Computed values

crystal & case & functional & remark & reaction energy to the adsorbed products, relative to the separated reactants [eV] \\
\hline
clean (0001) surface of ruthenium & reaction SiH(NMe2)3 → Si(NMe2)3* + H* (SiH(NMe2)3 = tris(dimethylamino)silane) at a full inhibitor layer of (dimethylamino)trimethylsilane (bound by SiMe3(NMe2) → SiC5H14N* + ½ H2; 1.9 per nm²), less one molecule per cell,, 1.57 nm² cell & optB88-vdW//r²SCAN+rVV10 & not checked against measurements & -1.97 \\